Simulation summary

At the r2SCAN+D3(BJ) level, ordered PtS1.5Se0.5 [P3m1, trigonal] shows a calculated widest DOS gap near the Fermi level E_F of 0.435 eV and a calculated energy gap between occupied and unoccupied states of 0.435 eV.
According to HSE06, Te_P (4-fold site) in lithium monophosphide (LiP) [P21/c, monoclinic] (1 in 32) has a calculated widest DOS gap near the Fermi level E_F of 0.794 eV, a calculated energy gap between occupied and unoccupied states of 0.794 eV, a net μ_spin per cell of 1 μ_B and a highest spin magnetic moment among all atomic sites of 0.245 μ_B.
At the PBEsol level, AuCu4(110) surface [I4/mmm, tetragonal] (3.8 Å film) shows an E_vac − E_F of 4.98 eV.
At the PBEsol level, ordered Sr0.5Ca0.5TiN2 [P4mm, tetragonal] shows a calculated widest DOS gap near the Fermi level E_F of 0.686 eV and a calculated energy gap between occupied and unoccupied states of 0.686 eV.
According to r2SCAN, the (101) surface of Ti2VGe2 [P4/mbm] (10.8 Å film) has a mean nearest-neighbour distance of 2.528 Å, a slab thickness d between the centres of the outermost atoms of 10.33 Å and a minimum nearest-neighbour distance of 2.482 Å.
At the LDA level, ordered Sn2HgSe1.5Te1.5 [Pm, monoclinic] (remark: doubtful: it includes the strain energy of another functional's geometry) shows a formation enthalpy of -0.25 eV per atom.
According to PBEsol, Zr_Hf in Ba2LaHfO6 [C2/m, monoclinic] (1 in 4) has a density of electronic states g(E) within roughly 0.4 eV on either side of the Fermi level of 0.819 states/eV per atom.
At the HSE06 level, Ge_Si in Co2FeSi [Fm-3m, cubic] (1 in 8) (remark: doubtful: it includes the strain energy of another functional's geometry) shows a substitutional energy of 0.77 eV.